{"compound": "m-ZrO2", "system": "lithium interstitial (Li_i)", "method": "DD-RSH-CAM", "remark": "this charge state isn't settled", "minimum Li–O interatomic distance in charge state +1 [Å]": 1.78, "minimum Li–O interatomic distance in charge state -1 [Å]": 1.80}